Calculated properties

Compound, Space group, System, Theory, Result
Nb2TaHf3N6, P3m1, "neutral vacant Nb site (site 2 of 2), 48-site supercell", r2SCAN, electronic DOS in a window of about ±0.4 eV centered on the Fermi energy 0.318 states/eV per atom
antifluorite PbMg2 (111), -, 4.0 Å thick, PBEsol, specific surface energy 0.53 J/m^2